DFT results

* Co4 Ni3 Pt1 in Pmm2, #25, (010) biaxial strain, ε = -1%: HSE06 (remark: doubtful: the cells may be in different spin or electronic states, so their differences needn't come from the stated change) net magnetization 1.32 μB per atom
* Al1 Cu2 Ga1 Se4 in Aem2, #39, (001) biaxial strain, ε = +2.4%: SG4 E_strain 5.406 meV/atom, average in-plane stress (tensile positive) 1.685 GPa
* Hf1 N7 Zr6 in R-3m, #166: r²SCAN lattice constant a 3.232 Å, lattice constant c 55.65 Å, density 8.151 g/cc, average distance from each atom to its closest neighbor 2.280 Å, minimum first-shell distance around Hf 2.247 Å, longest Hf–neighbour distance in the first coordination sphere 2.247 Å
* Co1 Cu2 Ni3 in P3m1, #156: N12 DOS within ~0.2 eV of EF 0.979 states/eV per atom, spin polarization near the Fermi level -64.17 %, largest on-site spin moment 1.608 μB